We ran optB86b-vdW on r²SCAN geometries on dissolved Au in IrO2 in P42/mnm (rich limits set by the pure elements or spontaneous vacancies, ignoring other compounds) (remark: the same calculation in r2SCAN missed its lab check; this route is in doubt) and found that its Ir-rich equilibrium activation enthalpy of diffusion via V_Ir, with its most stable site as the zero of energy is 7.24 eV and its equilibrium activation energy for diffusion by the Ir vacancy mechanism, relative to its most stable site (O-rich limit) is 4.40 eV.